Simulation summary

Au adatom on suspended single-layer 1H-MoS₂ with a single Nb_Mo substitution; r2SCAN+rVV10 (remark: this method missed its lab check); Eb at the lowest-energy site, relative to the free atom (positive = bound) 1.88 eV; energy at the penetration transition state, referenced to the free atom 4.28 eV; energy of the Au atom at its global minimum site, bulk Au as reference 1.94 eV; transition-state energy for passing through the sheet, relative to bulk Au 8.09 eV; most favourable site energy, adatom on the perfect sheet taken as zero -0.84 eV; energy of the penetration transition state referenced to the adatom on the pristine sheet 5.32 eV